First-principles data

Q: What does r2SCAN+rVV10 shifted to the HSE06 gap give for FrMg4Bi2Sb (#123)?
A: The theoretical absorption edge offset above Eg is 0.33 eV, the E_onset (direct absorption, α = 10/μm) is 2.57 eV, the direct absorption coefficient at 589 nm is 3.7 per μm and the ideal solar conversion efficiency of a 0.5 micron thick PV cell without phonon-assisted absorption is 27.2 %.

Q: What does DFT (r2SCAN) give for La2NiSnN (#11)?
A: The electric field gradient (EFG) Vzz at nickel nuclei is -6.94 ×10²¹ V/m², the EFG asymmetry parameter η at the Ni site is 0.25, the Ni NQCC (absolute value) is 27.2 MHz, the position of the highest-frequency peak in the nickel NQR spectrum is 13.7 MHz, the electric field gradient (EFG) Vzz at tin nuclei is 14.3 ×10²¹ V/m² and the EFG asymmetry parameter η at the Sn site is 0.56.

Q: What does DFT (r2SCAN) give for LaMg5Ga2 (#71)?
A: The N(EF) is 0.36 per eV per atom.

Q: What does DFT (r2SCAN) give for germanium dioxide (#5)?
A: The Ge 4s orbital occupancy per atom is 0.5, the band center ε_4s − E_VBM of occupied Ge states is -7.13 eV, the Ge 4p orbital occupancy per atom is 0.9, the band center ε_4p − E_VBM of occupied Ge states is -3.63 eV, the O 2p orbital occupancy per atom is 5.0 and the band center ε_2p − E_VBM of occupied O states is -1.82 eV.

Q: What does DFT (r2SCAN) give for YbMo6S8 (#148)?
A: The ħω_p (intraband, unscreened) is 1.44 eV, the smallest principal Drude plasma energy ħω_p is 1.28 eV, the lowest plasmon energy is 22.04 eV, the percentage of solar radiation absorbed by an opaque slab is 62 %, the luminous transmittance T_lum for a 10 nm thin film is 25 % and the spectral width of the hyperbolic regime is 0.00 eV.

Q: What does r2SCAN+rVV10 give for Fr3RhCl6 (#12)?
A: The volume is 34.1 Å³/atom.

Task: estimate the r2SCAN+rVV10 result for AgCd2GaSe4 (#8).
Answer: electron effective mass m* 0.08 m0

Task: estimate the DFT (r2SCAN) result for Rb3RhO3 (#63).
Answer: theoretical Eg 1.11 eV

Task: estimate the DFT (r2SCAN) result for Ag3Ga (#59).
Answer: ħω_p (intraband, unscreened) 7.67 eV, smallest principal Drude plasma energy ħω_p 7.24 eV, localised surface plasmon Q factor (−ε1/ε2) for 633 nm light 1.7, percentage of solar radiation absorbed by an opaque slab 21 %, luminous transmittance T_lum for a 10 nm thin film 37 % and spectral width of the hyperbolic regime 0.00 eV

Q: What does r2SCAN+rVV10 shifted to the HSE06 gap give for Rb3Ac2BiSe6 (#12)?
A: The RI (λ = 589 nm, ⊥ ab plane) is 2.44, the refractive index nb at 589 nm is 2.62 and the refractive index for 589 nm light polarised parallel to the a-axis is 2.62.

Task: estimate the DFT (r2SCAN) result for NbW6Mo (#123).
Answer: shear modulus μ 141 GPa, modulus of elasticity 366 GPa, Poisson's ratio ν 0.29, density ρ 16.7 g/cm^3, bulk modulus 295 GPa and elastic anisotropy index Aᵁ 0.08

Task: estimate the DFT (r2SCAN) result for SrSc2Pt9 (#166).
Answer: Sc 3d orbital occupancy per atom 1.7, band center ε_3d − EF of occupied Sc states -2.88 eV, Pt 5d orbital occupancy per atom 9.0 and band center ε_5d − EF of occupied Pt states -3.49 eV